Computed values

crystal & case & functional & remark & result \\
\hline
bare TiN(100) & reaction Ru(EtCp)(NC4H4) → Ru(EtCp)* + NC4H4* (Ru(EtCp)(NC4H4) = (ethylcyclopentadienyl)(pyrrolyl)ruthenium), 1.16 nm² cell & optB88-vdW//r²SCAN+rVV10 & r2SCAN+rVV10 missed its lab check on barriers; a higher saddle may lie on the way; a lower, reacted state exists; an approximate top, which may be no true saddle & energy barrier with respect to the adsorbed state 1.07 eV \\
F-terminated amorphous HfO2 (6.7 F nm⁻²) & reaction F* + Hf(MeCp)2Me(OMe) → Me* + Hf(MeCp)2F(OMe) (Hf(MeCp)2Me(OMe) = methoxo(methyl)bis(methylcyclopentadienyl)hafnium), 1.19 nm² cell & r²SCAN+rVV10 & this method missed its lab check on barriers; a lower path may exist; one patch of a glass that a learned potential made; the slab has a lower form & energy barrier with respect to the adsorbed state 1.62 eV; transition-state energy referenced to the reactants at infinite separation -0.38 eV \\
low-cristobalite SiO2(101) carrying 4.9 Si-H moieties per nm² & reaction Mo(PhEt)2 → Mo(PhEt)* + PhEt (Mo(PhEt)2 = bis(ethylbenzene)molybdenum), 1.63 nm² cell & HSE06-D3(BJ)//r²SCAN+rVV10 & r2SCAN+rVV10 missed its lab check on barriers; a lower path may exist; from a constrained structure, not a true saddle & energy barrier with respect to the adsorbed state 2.54 eV; transition-state energy referenced to the reactants at infinite separation 1.78 eV \\
amorphous Si3N4 surface with 4.3 NH2 nm⁻² and 4.3 NH nm⁻² & reaction C4H7O2* + H2O → nPrCOOH + OH* at a full inhibitor layer of butanoic acid (bound by nPrCOOH + NH2* → C4H7O2* + NH3; 4.3 per nm²), 1.16 nm² cell & optB88-vdW//r²SCAN+rVV10 & r2SCAN+rVV10 missed its lab check on layers' densities and losses; a higher saddle may lie on the way; a lower path may exist; an unconfirmed saddle; its edge-sharing tetrahedra may be unusually reactive; one patch of a glass that a learned potential made; the slab has a lower form & energy barrier with respect to the adsorbed state 0.90 eV; transition-state energy referenced to the reactants at infinite separation 0.27 eV \\